First-principles data

low-density amorphous InGaZnO4 (5.24 g/cm³), In atom (bonded to 5 O; 3.96 Å from the defect) at interstitial H (charge +1; as a hydroxyl; nearest metals Zn at 2.4 Å, Zn at 2.4 Å, In at 2.7 Å, In at 2.7 Å and In at 2.7 Å)
functional: DFT-r2SCAN
remark: such values missed their lab check, which had only other elements; a learned potential made the glass
¹¹⁵In quadrupole coupling C_Q (eQV_zz/h): 271 MHz
electric-field-gradient (EFG) asymmetry η: 0.61